{"compound": "MgNi2H3", "space_group": "Cmce", "system": "(110) surface, 4.0 Å film", "method": "PET-OMat-S (machine-learned potential)", "surface energy [J/m²]": 0.8}
{"compound": "Au₂GaMg", "space_group": "P6₃/mmc, no. 194", "system": "(101̄0) surface, 7.6 Å slab", "method": "vdW-DF-cx", "remark": "doubtful: it includes the strain energy of another functional's geometry", "surface energy [J/m²]": 1.5}
{"compound": "Ag₄Au₅Ge", "space_group": "P4/mmm, no. 123", "system": "(101) surface, 8.6 Å slab", "method": "PBEsol+D3(BJ)", "remark": "doubtful: it includes the strain energy of another functional's geometry", "surface energy [J/m²]": 1.9}
{"compound": "Pt2In3", "space_group": "P-3m1", "system": "(10-10) surface, 7.9 Å film", "method": "MACE-MPA-0 (machine-learned potential)", "surface energy [J/m²]": 1.0}